First-principles data

r2SCAN ΔSCF on r2SCAN+rVV10 geometries predicts that a Mo atom (in a molecule with no bond to the surface; bonded to 4 N) of intact adsorbed Mo(NtBu)2(NMe2)2 on α-cristobalite SiO2(101) with 2.4 OSiMe3 and 2.4 OH per nm² (coverage 0.61 per nm²) (remark: its lab check passed, but had no case like this; one of several forms of this termination; its calibration, in a metal, may not carry over; less sure for a transition metal in a compound) has an E_B(Mo 3d5/2) (adsorbate-free surface E_vac = 0, calibrated to one experimental line) of 234.55 eV.
PBEsol ΔSCF on r2SCAN+rVV10 geometries predicts that a surface Mo atom (bonded to 10 Mo, and to O of the adsorbate; 0.1 Å above the adsorbate-free surface's top heavy atom) beside intact adsorbed COS on bare Mo(110) (coverage 0.89 per nm²) (remark: its lab check passed, but had no case like this; partly dissociated, with a bond stretched by over 18%; at best metastable, as a reacted form is lower) has a Mo 3d5/2 binding energy (referenced to the Fermi level, calibrated to one measured line) of 227.86 eV and a Mo 3d5/2 CLS relative to the substrate component of -0.04 eV.